{"formula": "Zn₃In₂S₆", "sg": "P3m1, #156", "xc": "G0W0 from r2SCAN (with r2SCAN's spin-orbit coupling added)", "calculated G0W0+SOC direct band gap [eV]": 1.02, "calculated minimum direct gap minus fundamental gap from G0W0 with spin-orbit coupling [eV]": 0.00}
{"formula": "ZnBeGe₂N₄", "sg": "Pc, #7", "xc": "G0W0 from r2SCAN (with r2SCAN's spin-orbit coupling added)", "calculated G0W0+SOC direct band gap [eV]": 4.25, "calculated minimum direct gap minus fundamental gap from G0W0 with spin-orbit coupling [eV]": 0.00}
{"formula": "RbInO", "sg": "C2/m", "xc": "G0W0 from r2SCAN (with r2SCAN's spin-orbit coupling added)", "calculated G0W0+SOC direct band gap [eV]": 2.45, "calculated minimum direct gap minus fundamental gap from G0W0 with spin-orbit coupling [eV]": 0.64}
{"formula": "In₃AsO₇", "sg": "C222₁, #20", "xc": "G0W0 from r2SCAN (with r2SCAN's spin-orbit coupling added)", "calculated G0W0+SOC direct band gap [eV]": 3.08, "calculated minimum direct gap minus fundamental gap from G0W0 with spin-orbit coupling [eV]": 0.27}
{"formula": "wurtzite-stannite Li₂CdGeS₄", "xc": "G0W0 from r2SCAN (with r2SCAN's spin-orbit coupling added)", "calculated G0W0+SOC direct band gap [eV]": 4.07, "calculated minimum direct gap minus fundamental gap from G0W0 with spin-orbit coupling [eV]": 0.00}
{"formula": "NaLaTi2O6", "sg": "R3", "xc": "G0W0 from r2SCAN (with r2SCAN's spin-orbit coupling added)", "calculated G0W0+SOC direct band gap [eV]": 4.17, "calculated minimum direct gap minus fundamental gap from G0W0 with spin-orbit coupling [eV]": 0.10}
{"formula": "ZrMo₂O₈", "sg": "P3̄m1, #164", "xc": "G0W0 from r2SCAN (with r2SCAN's spin-orbit coupling added)", "calculated G0W0+SOC direct band gap [eV]": 5.31, "calculated minimum direct gap minus fundamental gap from G0W0 with spin-orbit coupling [eV]": 0.07}
{"formula": "ZnIn₂SnO₆", "sg": "R3, #146", "xc": "G0W0 from r2SCAN (with r2SCAN's spin-orbit coupling added)", "calculated G0W0+SOC direct band gap [eV]": 3.37, "calculated minimum direct gap minus fundamental gap from G0W0 with spin-orbit coupling [eV]": 0.05}
{"formula": "ordered GeTe₀.₅Se₀.₅", "sg": "R3̄m, #166", "xc": "G0W0 from r2SCAN (with r2SCAN's spin-orbit coupling added)", "calculated G0W0+SOC direct band gap [eV]": 0.44, "calculated minimum direct gap minus fundamental gap from G0W0 with spin-orbit coupling [eV]": 0.02}
{"formula": "Cd₂Sn₂SbP₃", "sg": "C2, #5", "xc": "G0W0 from r2SCAN (with r2SCAN's spin-orbit coupling added)", "calculated G0W0+SOC direct band gap [eV]": 0.70, "calculated minimum direct gap minus fundamental gap from G0W0 with spin-orbit coupling [eV]": 0.00}
{"formula": "rocksalt-derived Mg₂NbN₃", "sg": "C2/m, #12", "xc": "G0W0 from r2SCAN (with r2SCAN's spin-orbit coupling added)", "calculated G0W0+SOC direct band gap [eV]": 2.20, "calculated minimum direct gap minus fundamental gap from G0W0 with spin-orbit coupling [eV]": 0.38}
{"formula": "Ca₂In₂S₅", "sg": "P3̄m1, #164", "xc": "G0W0 from r2SCAN (with r2SCAN's spin-orbit coupling added)", "calculated G0W0+SOC direct band gap [eV]": 2.19, "calculated minimum direct gap minus fundamental gap from G0W0 with spin-orbit coupling [eV]": 0.00}
{"formula": "double perovskite Cs₂NaYBr₆", "xc": "G0W0 from r2SCAN (with r2SCAN's spin-orbit coupling added)", "calculated G0W0+SOC direct band gap [eV]": 7.07, "calculated minimum direct gap minus fundamental gap from G0W0 with spin-orbit coupling [eV]": 0.00}
{"formula": "InSbTe₃", "sg": "P2₁/m, #11", "xc": "G0W0 from r2SCAN (with r2SCAN's spin-orbit coupling added)", "calculated G0W0+SOC direct band gap [eV]": 0.53, "calculated minimum direct gap minus fundamental gap from G0W0 with spin-orbit coupling [eV]": 0.06}
{"formula": "Bi16SiO19(SO3)7", "sg": "P1", "xc": "G0W0 from r2SCAN (with r2SCAN's spin-orbit coupling added)", "calculated G0W0+SOC direct band gap [eV]": 3.66, "calculated minimum direct gap minus fundamental gap from G0W0 with spin-orbit coupling [eV]": 0.10}
{"formula": "ordered PbSe₀.₂₅S₀.₇₅", "sg": "R3̄m, #166", "xc": "G0W0 from r2SCAN (with r2SCAN's spin-orbit coupling added)", "calculated G0W0+SOC direct band gap [eV]": 0.45, "calculated minimum direct gap minus fundamental gap from G0W0 with spin-orbit coupling [eV]": 0.00}